DFT results

* Sc2GeSe4 (R3m): r2SCAN+D3(BJ) calculated electronic gap between occupied and empty levels 0.138 eV
* Ru2Si (Pnma): PBEsol DOS near E_F (about ±0.4 eV) 0.783 states/eV per atom
* ScFeAl2 (P4/mmm), (110) surface, 8.3 Å film: PBEsol electron work function 3.94 eV
* ZrTi4Mn (C2/m): HSE06 (remark: doubtful: it includes the strain energy of another functional's geometry) formation energy from the elements 0.18 eV per atom
* ScPdNiSi3 (C2/m), Pt substituting for Pd, 1 in 8: r2SCAN+SOC (remark: doubtful: it includes the strain energy of another functional's geometry) ΔE_sub -0.50 eV
* ZnAs2 (P43212), (001) surface, 4.8 Å film: HSEsol (remark: doubtful: it includes the strain energy of another functional's geometry) surface energy σ 0.45 J m⁻²
* TaMo3S4Se4, Te substituting for S (site 2 of 4) in a sheet, 1 in 12: PBEsol DOS near E_F (about ±0.4 eV) 0.370 states/eV per atom
* Y2TaPd9 (P4/mmm), neutral Y vacancy, 24-atom cell, from the pure elements: OFR2 (remark: doubtful: it includes the strain energy of another functional's geometry) E_form 5.38 eV
* MgBeSe2 (Cm), neutral Mg vacancy (site 2 of 2), 48-atom cell, from the pure elements: PBEsol (remark: doubtful) E_form 4.51 eV
* MgCd2S3 (P-3m1), (10-10) surface, 6.5 Å film: r2SCAN calculated lowest direct bandgap 1.109 eV
* VW4CN4 (P3m1): SG4 DOS near E_F (about ±0.4 eV) 0.410 states/eV per atom
* Rh5Al (P4/mmm): r2SCAN formation energy from the elements -0.31 eV per atom